First-principles data

Crystal & Space group & Method & Result \\
\hline
AuInS2 & P21 & r²SCAN+rVV10 shifted to the HSE06 gap & calculated offset of the absorption onset above the band gap 0.57 eV; direct absorption onset at α = 10 μm⁻¹ 3.69 eV; linear absorption coefficient (direct transitions, 589 nm) 0.34 per μm; theoretical maximum power conversion efficiency of a 0.5 μm thick solar cell from direct absorption 17.4 % \\
BaSr2Zn2Ga2 & R-3m & r²SCAN+rVV10 & Ba 5p orbital occupancy per atom 6.0; occupied Ba 5p band center relative to the Fermi level -13.70 eV; Zn 3d orbital occupancy per atom 10; occupied Zn 3d band center relative to the Fermi level -7.26 eV; Ga 4s orbital occupancy per atom 1.6; occupied Ga 4s band center relative to the Fermi level -5.91 eV \\
hexagonal Mg$_{2}$Co$_{3}$Si & P6$_{3}$/mmc, #194 & r²SCAN & ΔH$_{f}$ -0.20 eV/atom \\
cubic La$_{2}$FeGa$_{6}$ & Fm$\bar{3}$m, #225 & r²SCAN & saturation magnetisation μ_0M_s 0.17 T; P(E$_{F}$) -14 % \\